Simulation summary

hybrid DFT (HSE06) gives Al3C4Nb3Si2 (P-3m1) a bulk modulus of 187 GPa.

PET-MAD-S 1.6 (machine-learned potential) predicts that AlIn4N5 (Imm2) has a bulk modulus of 149 GPa.

PET-OMAD-S (machine-learned potential) predicts that As5Ga3In4Sb2 (R3m) has a bulk modulus of 53 GPa.

DFT (PBEsol) gives CaCdK2P2 (P-4m2) a bulk modulus of 31 GPa.

PET-OMat-S (machine-learned potential) predicts that AlAuCuZn (P4mm) has a bulk modulus of 112 GPa.

DFT (r2SCAN) predicts that Gd2PtRu3 (R-3m) (remark: doubtful) has a bulk modulus of 161 GPa.

PET-OMAD-S+D3(BJ) (machine-learned potential) predicts that Ag2GeS4Zn (Pc) has a bulk modulus of 73 GPa.

DFT (PBEsol) gives CoMo3 (Pm-3n) a bulk modulus of 270 GPa.

PET-OMat-S (machine-learned potential) predicts that Fe4Ge3SiY2 (Amm2) has a bulk modulus of 115 GPa.

DFT (PBEsol) gives GaIr2Nb (I4/mmm) a bulk modulus of 269 GPa.

rVV10 predicts that S2Se4TaW2 (P3m1) has a bulk modulus of 46 GPa.

PET-OMat-S (machine-learned potential) gives Ru2Si4TiV (P4/mmm) a bulk modulus of 181 GPa.

DFT (PBEsol) gives NbSi2Zr (P2_1/m) a bulk modulus of 173 GPa.

DFT (PBEsol) predicts that AgAl5Pd4 (P4/mmm) has a bulk modulus of 155 GPa.

SevenNet-0 (machine-learned potential) predicts that Fe3GaNi4 (P4/mmm) has a bulk modulus of 158 GPa.

DFT (PBEsol) gives Ag3PdTa2 (Pm) a bulk modulus of 184 GPa.

DFT (PBEsol) gives S3SeSnTi (C2/m) a bulk modulus of 40 GPa.

Stillinger-Weber (force field) predicts that Cd2Zn5S7 (R3m) has a bulk modulus of 82 GPa.

PET-OMAD-S (machine-learned potential) gives Mo2Nb (Cmmm) a bulk modulus of 221 GPa.

MACE-MPA-0 (machine-learned potential) gives La3Mg2O2ScZr2 (Fmmm) a bulk modulus of 75 GPa.

DFT (PBEsol) predicts that N2NaTa (I-42d) has a bulk modulus of 69 GPa.

DFT (PBEsol) predicts that AgAlSeTe (I2_12_12_1) has a bulk modulus of 54 GPa.

PET-OMat-S (machine-learned potential) predicts that Fe4MgTi (F-43m) has a bulk modulus of 112 GPa.

Stillinger-Weber (force field) gives Cd5SSe4 (R3m) a bulk modulus of 55 GPa.